Computed values

DD-PBE0 on HSE06 geometries gives Ag on the In site in bixbyite indium oxide (charge -1, spin 1/2, on the In site with 6 O at a mean 2.19 Å, about C2 symmetry, nucleus: In with 6 O at 2.14 to 2.24 Å, 3.77 Å from the atom with the most spin, mean of 2 alike) a net spin within the atom's Voronoi cell of 0.001 electrons.

B3LYP-D4/C-PCM gives TS1 of Si(OH)₂F-NHSiH₃ + H2O (silicon nitride cluster model, Si–N cleavage, NH₃-assisted, aq.) (3 further explicit waters, etchant at 1 mol/L, associative path; at this point: Si-O forms and H transfer) a Si–N distance to the leaving group of 1.722 Å, a magnitude of the unstable-mode frequency of 132 cm-1, a length of the forming Si–O bond of 2.366 Å and an angle between the forming bond and the leaving-group bond of 84 °.

r2SCAN+rVV10 gives a wurtzite AlN(0001) film sandwiched between two Al(111) electrodes under short-circuit boundary conditions (8 cation planes thick, fcc Al strained to fit the film, abrupt single-domain model, polarized from bottom to top, with one N vacancy in the layer of cation plane 2 from the bottom, one per 58 Å², neutral cell) (remark: not checked against measurements; an electrode reconstructed) a vacancy formation energy E_f (N₂ reference at 0 K, no correction) of 5.68 eV, a Bader electron transfer from the defect to the bottom electrode atoms of 0.46 and a Bader electron transfer from the defect to the top electrode atoms of -0.02.

LAK ΔSCF on r2SCAN geometries gives an In atom (neighbours O at 2.05, 2.08, 2.10, 2.12 and 2.17 Å; nearest metal Zn at 3.13 Å; 2.7 Å from the defect) at an O vacancy (charge +2; the missing O was bonded to 4 In; nearest metals In at 2.3 Å, In at 2.7 Å, In at 2.7 Å, In at 2.8 Å and In at 3.4 Å) in amorphous indium zinc oxide with an atomic In:Zn ratio of 5:1 (remark: not checked against measurements; a learned potential made the glass; without the cell's charged background, about 0.2 eV higher per unit of positive charge) an In 3d BE shift vs. mean In BE of the defect-free film of -0.11 eV.

DFT-r2SCAN gives a Ga atom (with a share of the trapped electrons; neighbours O at 1.91, 1.91 and 1.92 Å; nearest metal Ga at 2.53 Å; 1.49 Å from the defect) at an O vacancy with one H 3.0 Å away (charge -1; as H on metal; the missing O was bonded to 3 Ga; the metals nearest to the vacant site are Ga at 1.5 Å, Ga at 1.8 Å, Ga at 2.3 Å, Ga at 3.2 Å and Ga at 3.5 Å) in amorphous Ga2O3 (remark: not checked against measurements; a learned potential made the glass; metals trap two of the electrons; without the cell's charged background, about 0.2 eV higher per unit of positive charge; with the core hole its sign may differ) a Ga 1s binding energy shift in the initial-state approximation, relative to the Ga mean in the pristine film of 0.13 eV and a defect-induced initial-state shift in the Ga 1s binding energy of the same atom of -0.13 eV.

harmonic transition-state theory on r2SCAN+rVV10//rev-vdW-DF2 gives the surface reaction Al(CH₃)F* → Al(CH₃)* + F* on aluminum-terminated D023-ZrAl₃(110) (remark: the same calculation in rev-vdW-DF2 missed its lab check on barriers) a base-10 logarithm of the forward reaction rate constant in s⁻¹ at 200 °C of 7.9, a base-10 logarithm of the forward reaction rate constant in s⁻¹ at 300 °C of 8.8, a base-10 logarithm of the forward reaction rate constant in s⁻¹ at 400 °C of 9.5 and a log10 of the reverse reaction rate per site in s⁻¹ at unit coverages and 300 °C of 9.6.

rev-vdW-DF2//r2SCAN+rVV10 gives the etch step (*O)SiF3 + SF4(g) → *OSF3 + SiF4(g) (SF4 breaking the last Si-O back bond; once the site has reacted with 1 HF) on OH-terminated α-quartz SiO₂(0001) (geminal silanols, 9.7 OH/nm²) (1.44 nm² supercell) (remark: not checked against measurements; a better way to the gas may need less) an energy required to desorb the volatile reaction product of 0.09 eV.

one-shot HSE06 on r2SCAN+rVV10 orbitals and geometries predicts that a free-standing (110) film of 8 cation layers cut from monoclinic (P21/c) Hf0.5Zr0.5O2 (Hf and Zr in alternate planes, with 1 HCl taken up on each face per 38 Å² cell) (remark: not checked against measurements; sensitive to the arrangement of H; the k-mesh can miss a band edge) has an ionization energy (IE) on the side with the higher vacuum energy of 8.74 eV, an ionisation energy on the lower-vacuum-level side of 8.62 eV, an electron affinity χ on the side with the higher vacuum level of 3.32 eV, an electron affinity relative to the lower of the film's two vacuum levels of 3.19 eV and a theoretical band gap (counting any surface states) of 5.4 eV.

r2SCAN+rVV10 predicts that the etch step (*Si)2(*SiF)SiF + Br(g) → (*Si)2SiBrF + *SiF• (Br• breaking the Si-Si dimer bond) on Si(100)(2×1)-F, one F atop each dimer atom (surface unit cell of 1.18 nm²) has a product-state length of the new Si-Br bond of 2.23 Å.

DFT-r2SCAN predicts that a Ga atom (with a share of the trapped electrons; neighbours O at 1.94, 1.94 and 2.02 Å; nearest metal Zn at 2.43 Å; 1.6 Å from the defect) at an O vacancy holding one H (charge -1; as H on metal; the missing O was bonded to 1 Ga and 2 Zn; nearest metals Zn at 1.5 Å, Ga at 1.6 Å, Zn at 1.9 Å, Ga at 3.2 Å and Zn at 3.2 Å) in amorphous gallium zinc oxide with an atomic Ga:Zn ratio of 1:2 (remark: a learned potential made the glass; metals trap two of the electrons, and in HSE06 such forms are almost never as stable as charge +1) has a Δns in the atomic sphere relative to the same atom without the defect of 0.16.

DFT-HSE06 gives Cu on Mo's site in 2H-MoSe2 (P63/mmc) a shortest Cu–Se separation, defect charge 0 of 2.33 Å, an off-centre displacement of the Cu atom at charge 0 of 0.51 Å, a shortest Cu–Se separation, defect charge -1 of 2.33 Å, an off-centre displacement of the Cu atom at charge -1 of 0.51 Å, a shortest Cu–Se separation, defect charge -2 of 2.39 Å and an off-centre displacement of the Cu atom at charge -2 of 0.53 Å.

rev-vdW-DF2//r2SCAN+rVV10 gives (dimethylamino)trimethylsilane (DMATMS) adsorbed on the bare GaP(110) surface (non-dissociative adsorption, θ = 0.80 nm⁻²) (remark: the same calculation in r2SCAN+rVV10 missed its lab check) an adsorption energy E_ads (negative = exothermic) of -0.91 eV.

DFT-r2SCAN predicts that Au on the Zr site in monoclinic zirconia (P2₁/c, #14) (total spin moment of 0 μB in the -1 charge state and 1 μB in the -2 charge state) (remark: this method missed its lab check) has a transition level ε(−/2−) measured from the VBM of 2.64 eV and a transition level ε(−/2−) measured down from the CBM of 1.51 eV.

DFT-r2SCAN gives an O atom (bonded to 3 Ga; 2.88 Å from the defect) at an O vacancy with two H 4.0 and 5.8 Å away (charge +2; as one H on metal and a hydroxyl; the missing O was bonded to 3 Ga; the metals nearest to the vacant site are Ga at 2.1 Å, Ga at 2.2 Å, Ga at 2.6 Å, Ga at 2.8 Å and Ga at 3.0 Å) in amorphous indium gallium oxide with an atomic In:Ga ratio of 1:5 (remark: such values missed their lab check; a learned potential made the glass; includes a lasting rearrangement of the glass) a NQCC C_Q for ¹⁷O of 6.72 MHz and a ηQ of 0.15.

PBE0-D3(BJ)//ωB97X-D3(BJ) predicts that the reaction of SiH₂I₂ with Si₂Cl₆ to form SiHI₂SiCl₃ and SiHCl₃ in the gas phase (remark: not checked against measurements) has a ΔrH(298 K) of -10.5 kJ mol⁻¹.

r2SCAN+rVV10 gives CO adsorbed on fluorinated α-Al2O3(0001), with 5.1 terminal F and 5.1 bridging F per nm² (coverage 0.73 per nm², intact) a surface deformation energy of 0.39 eV, an E(adsorbate in adsorbed geometry) − E(relaxed free adsorbate) of 0.00 eV, an interaction energy (E_int) of the distorted fragments, adsorbate and surface of -0.83 eV, a non-local dispersion part of the adsorption energy of -0.13 eV, a ΔZPE of adsorption of 0.06 eV and a largest harmonic wavenumber of the adsorbed species of 2269 cm-1.